DFT results

1. FeAsO4 (P-1), neutral oxygen vacancy defect (VO) (site 2 of 4), 36-atom cell, from the pure elements: DFT-r2SCAN defect formation enthalpy ΔHf 2.58 eV
2. yttrium scandium nitride (YSc2N) (R-3m), neutral yttrium vacancy defect (VY), 36-atom cell, from the pure elements: DFT (LDA) (remark: doubtful: it includes the strain energy of another functional's geometry) defect formation enthalpy ΔHf 1.32 eV
3. Sc-Ti-Al compound ScTiAl6 (P4/mmm), neutral titanium vacancy defect (VTi), 64-atom cell, from the pure elements: DFT-HSE06 (remark: doubtful: it includes the strain energy of another functional's geometry) defect formation enthalpy ΔHf 1.35 eV
4. Li2ClBr (P-4m2), neutral Cl vacancy, 32-atom cell, from the pure elements: DFT-PBEsol defect formation enthalpy ΔHf 4.62 eV
5. Pt5S2Se3Te5 (P3m1), neutral Te vacancy (site 1 of 5), 60-atom cell, from the pure elements: r2SCAN+SOC (remark: doubtful: it includes the strain energy of another functional's geometry) defect formation enthalpy ΔHf 1.79 eV
6. Hf-Pt-Bi compound Hf2Pt9Bi (P4/mmm), neutral platinum vacancy defect (VPt) (site 2 of 4), 24-atom cell, from the pure elements: DFT-r2SCAN defect formation enthalpy ΔHf 2.03 eV
7. Sr-Mg-Ag-Al compound SrMgAgAl2 (Imm2), neutral magnesium antisite on the strontium site (MgSr), 25-atom cell, from the pure elements: PET-OMat-S (machine-learned potential) defect formation enthalpy ΔHf 1.44 eV
8. ordered Hg0.75Zn0.25Se (I-42m), neutral mercury vacancy defect (VHg) (site 2 of 2), 32-atom cell, from the pure elements: DFT-PBEsol defect formation enthalpy ΔHf 2.01 eV
9. Zn6Cd2S5Se3 (P3m1), neutral selenium antisite on the sulfur site (SeS) (site 2 of 5), 48-atom cell, from the pure elements: DFT-HSE06 defect formation enthalpy ΔHf 0.14 eV
10. Al7GaP7As (Cm), neutral hydrogen interstitial (H(i)), 32-atom cell, from the pure elements: PET-OMAD-S+D3(BJ) (machine-learned potential) defect formation enthalpy ΔHf 0.97 eV
11. PtSbAs (P2_13), neutral platinum antisite on the arsenic site (PtAs), 48-atom cell, from the pure elements: r2SCAN+SOC (remark: doubtful: it includes the strain energy of another functional's geometry) defect formation enthalpy ΔHf 1.91 eV
12. indium gallium aluminum nitride (In2GaAlN4) (P-42m), neutral gallium vacancy defect (VGa), 32-atom cell, from the pure elements: TPSS (remark: doubtful: it includes the strain energy of another functional's geometry) defect formation enthalpy ΔHf 7.05 eV
13. Ga2In2PAs3 (Fmm2), neutral native indium interstitial (In(i)), 32-atom cell, from the pure elements: DFT-r2SCAN defect formation enthalpy ΔHf 3.80 eV
14. barium lanthanum zirconium oxide (Ba2LaZrO6) (C2/m), neutral barium vacancy defect (VBa), 30-atom cell, from the pure elements: r2SCAN+SOC (remark: doubtful: it includes the strain energy of another functional's geometry) defect formation enthalpy ΔHf 7.52 eV
15. BiCoAsO5 (P-1), neutral cobalt antisite on the arsenic site (CoAs), 32-atom cell, from the pure elements: r2SCAN+rVV10 defect formation enthalpy ΔHf 2.40 eV
16. strontium mercury oxide (SrHgO2) (R-3m), neutral strontium vacancy defect (VSr), 28-atom cell, from the pure elements: DFT-PBEsol defect formation enthalpy ΔHf 9.44 eV
17. calcium titanium oxide (Ca2TiO4) (Fddd), neutral native calcium interstitial (Ca(i)), 28-atom cell, from the pure elements: rSCAN (remark: doubtful: it includes the strain energy of another functional's geometry) defect formation enthalpy ΔHf 3.05 eV
18. potassium barium thorium sulfide (K2BaThS4) (P2/m), neutral native barium interstitial (Ba(i)), 32-atom cell, from the pure elements: DFT-PBEsol (remark: doubtful) defect formation enthalpy ΔHf 0.68 eV
19. Y6Si2PTe3 (C2/m), neutral tellurium vacancy defect (VTe) (site 2 of 2), 36-atom cell, from the pure elements: DFT-r2SCAN defect formation enthalpy ΔHf 4.20 eV
20. Ga5AlN2As4 (P3m1), neutral As vacancy (site 3 of 4), 48-atom cell, from the pure elements: DFT-PBEsol defect formation enthalpy ΔHf 2.25 eV
21. Gd2SCl4 (C2/c), neutral sulfur antisite on the chlorine site (SCl) (next to 2 Gd), 28-atom cell, from the pure elements: DFT-HSE06 (remark: doubtful: it includes the strain energy of another functional's geometry) defect formation enthalpy ΔHf 2.73 eV
22. Y4Sn3 (I-43d), neutral Sn-on-Y antisite, 28-atom cell, Y-rich: DFT-PBEsol defect formation enthalpy ΔHf 3.71 eV
23. titanium tantalum germanide (Ti3Ta2Ge3) (P6_3/mcm), neutral germanium vacancy defect (VGe), 32-atom cell, from the pure elements: MACE-MPA-0 (machine-learned potential) defect formation enthalpy ΔHf 3.51 eV
24. magnesium gold phosphide (MgAuP) (P3m1), neutral phosphorus vacancy defect (VP) (7-fold site), 24-atom cell, from the pure elements: DFT-r2SCAN defect formation enthalpy ΔHf 2.04 eV
25. Sr-Ni-Cu compound SrNiCu2 (R3m), neutral carbon interstitial (C(i)), 32-atom cell, from the pure elements: DFT-PBEsol defect formation enthalpy ΔHf 1.70 eV
26. scandium indium aluminum nitride (Sc3InAl2N6) (C2/m), neutral indium antisite on the scandium site (InSc) (site 2 of 2), 36-atom cell, from the pure elements: r2SCAN+rVV10 (remark: doubtful: it includes the strain energy of another functional's geometry) defect formation enthalpy ΔHf 4.80 eV
27. ordered GeS0.125Se0.875 (Cm), neutral copper interstitial (Cu(i)), 32-atom cell, from the pure elements: SG4 (remark: doubtful: it includes the strain energy of another functional's geometry) defect formation enthalpy ΔHf 0.90 eV
28. titanium mercury bromide (Ti2HgBr4) (C2/m), neutral bromine vacancy defect (VBr) (site 2 of 2), 28-atom cell, from the pure elements: DFT (LDA) (remark: doubtful: it includes the strain energy of another functional's geometry) defect formation enthalpy ΔHf 3.72 eV
29. Cd6HgS4Se3 (R3m), neutral S interstitial, 42-atom cell, from the pure elements: MS0 (remark: doubtful: it includes the strain energy of another functional's geometry) defect formation enthalpy ΔHf 1.36 eV
30. Au2Cs4AsSb (Amm2), neutral gold antisite on the antimony site (AuSb), 32-atom cell, from the pure elements: DFT-PBEsol defect formation enthalpy ΔHf 1.82 eV
31. Hf2Ti2VN5 (R-3m), neutral Hf-on-Ti antisite, 40-atom cell, from the pure elements: r2SCAN+SOC (remark: doubtful: it includes the strain energy of another functional's geometry) defect formation enthalpy ΔHf -0.18 eV
32. Nb2PdS2Se4 (C2/m), neutral sulfur antisite on the selenium site (SSe) (next to 2 Nb and 1 Pd), 27-atom cell, from the pure elements: r2SCAN+rVV10 defect formation enthalpy ΔHf -0.29 eV